Compound, Functional, Electron barrier [eV]
NiAl (110) deposited on baddeleyite-structured ZrO2 (001), r2SCAN+rVV10 with HSE06 band edges, 1.13